Simulation summary

| Formula | System | Theory | Remark | Energy of the activated complex relative to the reactant in the gas phase [eV] |
|---|---|---|---|---|
| the reaction SiHI3* → SiHI2* + I* on Si-terminated NbSi2(10-12) | - | rev-vdW-DF2 | this method missed its lab check; the barrier may be too low, as DFT didn't follow the whole path | -1.63 |
| the reaction N2H4* → 2 NH2* on Ru(0001) precovered with 1.9 (EtCp) per nm² | 1.59 nm² cell | rev-vdW-DF2 | this method missed its lab check on clean surfaces' barriers; any barrier to entering the layer is left out | -0.85 |
| the reaction SiF3N(CH3)2* → N(CH3)2* + SiF3* on Si-terminated PtSi(011) (axes b < a < c) | - | RPBE//rev-vdW-DF2 | - | 0.72 |
| the reaction WO2* → WO* + O* on Si-terminated tetragonal WSi2(112) | - | r²SCAN+rVV10//rev-vdW-DF2 | the same calculation in rev-vdW-DF2 missed its lab check | -4.86 |